First-principles data

[LAK] YInTe2 (R-3m, No. 166): band gap calculated with the LAK functional = 0.08 eV